Formula, Case, Theory, Remark, P⊥(mid-film)/P⊥(bulk) [%]
"shorted FeCAP made of (001)-oriented Pca21 ZrO2 and (111)-oriented, titanium-terminated TiN electrodes", "10 cation planes thick, rock-salt TiN strained to fit the film, abrupt single-domain model, polarization counted from cubic fluorite", r2SCAN+rVV10, "not checked against measurements; a band edge is near the Fermi level in r2SCAN+rVV10, so carriers may spill into the film", 89